Simulation summary

3C-carborundum (space group F4̄3m, no. 216), iridium replacing silicon, q = +1, defect density 1×10²⁰ cm⁻³, without phonon-carrier scattering by r²SCAN + T-matrix and Boltzmann transport (remark: this method missed its lab check on dopants that give free carriers; the defect's scattering is probably a little low) → lattice thermal conductivity at 300 K (free paths limited by boundaries to 20 nm) 30.5 W/(m K), lattice thermal conductivity at 300 K (free paths limited by boundaries to 100 nm) 67.5 W/(m K), lattice thermal conductivity at 300 K (free paths limited by boundaries to 1000 nm) 105 W/(m K)